Simulation summary

| Compound | Symmetry | System | Functional | Remark | Result |
|---|---|---|---|---|---|
| HfZr2CN2 | P3m1 | -1% biaxial strain in the (11-20) plane | LAK | - | density of states within about 0.2 eV of the Fermi energy 0.273 states/eV per atom |
| rhombohedral antimony | R-3m, no. 166 | - | PBE+D3 | doubtful | density of states within about 0.2 eV of the Fermi energy 0.067 states/eV per atom |
| Heusler Au2InY | Fm-3m, no. 225 | - | LDA | - | density of states within about 0.2 eV of the Fermi energy 0.429 states/eV per atom; average band velocity magnitude at EF 8.310 10⁵ m/s |
| L12 Ni3Pt | Pm-3m, no. 221 | - | PBEsol | - | density of states within about 0.2 eV of the Fermi energy 1.581 states/eV per atom; degree of spin polarisation around EF -67.81 %; modulus of rigidity (Hill average) 104.6 GPa; polycrystalline Young's modulus (Hill) 273.3 GPa; elastic constant C11 323.5 GPa; elastic constant C12 192.0 GPa |
| Ge2Ga2Te5 | P-3m1 | - | rVV10 | doubtful | density of states within about 0.2 eV of the Fermi energy 0.450 states/eV per atom |
| hexagonal GeMoSi | P-62m, no. 189 | at 3 GPa | BLYP | - | density of states within about 0.2 eV of the Fermi energy 0.625 states/eV per atom |
| tetragonal NbO2SeSr | P4/mmm, no. 123 | - | PBEsol | - | density of states within about 0.2 eV of the Fermi energy 0.306 states/eV per atom |
| tetragonal B2CNi2Pr | I4/mmm, no. 139 | +1.2% biaxial strain in the (110) plane | PBEsol | doubtful: the cells may be in different spin or electronic states, so their differences needn't come from the stated change | density of states within about 0.2 eV of the Fermi energy 1.590 states/eV per atom; degree of spin polarisation around EF 70.64 %; maximum atom-resolved spin moment 1.740 Bohr magnetons; total energy per atom referenced to zero strain 2.199 meV/atom |
| hexagonal Pd2Si (palladium silicide) | P6_3/mmc, no. 194 | on the lattice of Ni2Si | LDA | - | density of states within about 0.2 eV of the Fermi energy 0.307 states/eV per atom |
| tetragonal N5Ti4Zr | I4/m, no. 87 | +2% biaxial strain in the (001) plane, other dimensions held | r2SCAN | - | density of states within about 0.2 eV of the Fermi energy 0.450 states/eV per atom; total energy per atom referenced to zero strain 16.04 meV/atom; average in-plane stress (σxx + σyy)/2 (tensile > 0) 12.31 GPa |
| PbSi3C2Ge2 | P3m1 | at 6 GPa | LDA | - | density of states within about 0.2 eV of the Fermi energy 0.183 states/eV per atom |
| tetragonal CaO6Ru2Sr | P4/mmm, no. 123 | at 8 GPa | PBEsol | doubtful | density of states within about 0.2 eV of the Fermi energy 0.499 states/eV per atom; maximum atom-resolved spin moment 0.836 Bohr magnetons |